{"compound": "tetragonal FePt₉In₂", "space_group": "P4/mmm, no. 123", "method": "r2SCAN", "volume dependence of the magnetic moment, ∂ln m/∂ln V": 0.68, "bulk modulus under hydrostatic loading [GPa]": 227}
{"compound": "monoclinic Fe₂Rh₄Ir₃", "space_group": "C2/m, no. 12", "method": "r2SCAN", "total DOS at the Fermi energy calculated with SOC [per eV per atom]": 0.83, "cohesive energy per atom with spin-orbit coupling (SOC) [eV per atom]": 5.59}
{"compound": "trigonal Ba₂Pd₄InGe", "space_group": "P3̄m1, no. 164", "method": "r2SCAN", "shear elastic modulus [GPa]": 20.9, "elastic modulus [GPa]": 56.1, "Poisson's ratio ν": 0.34, "mass per unit volume [g/cc]": 7.42, "bulk modulus under hydrostatic loading [GPa]": 57.0, "universal elastic anisotropy index": 1.2}
{"compound": "Li2AgSn2", "space_group": "I41/amd", "method": "r2SCAN", "Im ε_inter at ħω = 3 eV": 18, "Im ε_inter at ħω = 5 eV": 5.1}
{"compound": "Sr3Cu2O4F2", "space_group": "I4/mmm", "method": "r2SCAN+U", "EFG V_zz (Cu) [×10²¹ V/m²]": -5.19, "asymmetry parameter η of the Cu EFG tensor": 0.00, "Cu quadrupolar coupling constant C_Q (absolute value) [MHz]": 27.6, "highest ν_NQR(Cu) [MHz]": 13.8, "EFG V_zz (O) [×10²¹ V/m²]": 11.1, "asymmetry parameter η of the O EFG tensor": 0.48}
{"compound": "orthorhombic C₅H₉GdN₂O₈", "space_group": "C222₁, no. 20", "method": "r2SCAN+rVV10", "formation energy [eV per atom]": -1.1}
{"compound": "monoclinic La₃Ag₄Sn₂", "space_group": "C2/m, no. 12", "method": "r2SCAN", "occupation n_5d per La atom": 2.1, "centroid of the occupied La 5d PDOS (E_F = 0) [eV]": -2.08, "occupation n_4f per La atom": 0.2, "centroid of the occupied La 4f PDOS (E_F = 0) [eV]": -1.40, "occupation n_4d per Ag atom": 9.8, "centroid of the occupied Ag 4d PDOS (E_F = 0) [eV]": -4.91}
{"compound": "monoclinic AgTiF₅", "space_group": "C2/c, no. 15", "method": "r2SCAN + SOC", "r2SCAN E_g w/ SOC [eV]": 1.86}